Computed values

trigonal CaZn$_2$As$_2$(0001) with a hexagonal NbSe$_2$(0001) overlayer was studied in r2SCAN+rVV10 (remark: this method failed a lab check: work of separation), where its work of separation (WoS) equals 0.558 J/m^2.
orthorhombic ScAlN$_2$(010) [wurtzite (10-10)] with a cubic InP(110) overlayer was studied in r2SCAN+rVV10, where its work of separation (WoS) equals 1.32 J/m^2, its minimum atom–atom distance between film and substrate equals 2.21 angstrom and its interfacial dipole shift equals 2.27 eV.
tetragonal BaSrTi$_2$O$_6$(110) [perovskite (100)] with a tetragonal TiAl(110) overlayer was studied in r2SCAN+rVV10 (remark: this method failed a lab check: work of separation), where its work of separation (WoS) equals 2.59 J/m^2.
Fm-3m Pt(111) on P63/mmc Na3As(0001), fit 2 was studied in r2SCAN+rVV10 (remark: this method failed a lab check: work of separation), where its work of separation (WoS) equals 1.62 J/m^2.
Within r2SCAN+rVV10, cubic CaSe(100) with an orthorhombic ZnSb(010) overlayer is found to have a work of separation (WoS) of 0.419 J/m^2, a minimum atom–atom distance between film and substrate of 2.52 angstrom and an interfacial dipole shift of 1.36 eV.
Within r2SCAN+rVV10, P63/mmc Pm(0001) on Pm-3m TiTc(110), fit 3 is found to have a work of separation (WoS) of 3.30 J/m^2, a minimum atom–atom distance between film and substrate of 2.80 angstrom and a work function of Pm minus that of TiTc of -1.20 eV.
hexagonal WSe$_2$(0001) with an orthorhombic PdF$_4$(110) overlayer was studied in r2SCAN+rVV10, where its work of separation (WoS) equals 0.555 J/m^2, its minimum atom–atom distance between film and substrate equals 2.70 angstrom and its interfacial dipole shift equals 3.56 eV.
cubic CoSi(110) with a bcc Na(110) overlayer, fit 2 was studied in r2SCAN+rVV10, where its work of separation (WoS) equals 1.53 J/m^2, its minimum atom–atom distance between film and substrate equals 2.78 angstrom and its work function of Na minus that of CoSi equals -2.16 eV.